Computed values

Q: What does HSE06 give for LaCeIr2Ga6 (space group Amm2) (remark: doubtful: it includes the strain energy of another functional's geometry)?
A: The formation energy referenced to the I4mm phases of CeIrGa3 and LaIrGa3 is 5.515 meV atom⁻¹.